Computed values

Compound, Space group, System, Method, Remark, IP [eV]
BiTe₄Tl₅ (010) surface, C2/m, 9.0 Å slab, DFT-r2SCAN, -, 4.48
PbSe₅Sr₄ (100) surface, I4/m, 4.9 Å slab, r2SCAN+rVV10, -, 4.29
BeP₂ (001) surface, P2₁/c, 10.3 Å slab, PBEsol+D3(BJ), -, 5.27
GeO₈TiZr₂ (010) surface, Cmmm, 10.0 Å slab, DFT-PBEsol, -, 6.82
Al₃As₂Sb (010) surface, Pmn2₁, 12.4 Å slab, DFT-PBEsol, -, 5.03
Po₃Ra₂Sr (101̄0) surface, P3̄m1, 13.1 Å slab, HISS, doubtful: the cell's symmetry or starting geometry may have kept it from a lower structure, 4.24
HfMgO₃ (101̄1) surface, R3̄, 8.7 Å slab, mTASK, -, 6.30
Hf₃S₈Zr, R3̄m, "sheet, N = 2 layers", N12-SX, -, 6.97